| crystal | symmetry | functional | density of states within about 0.4 eV of the Fermi level [states/eV per atom] |
|---|---|---|---|
| Hf$_2$Nb$_2$In | I4/mmm, #139 | DFT (PBEsol) | 0.860 |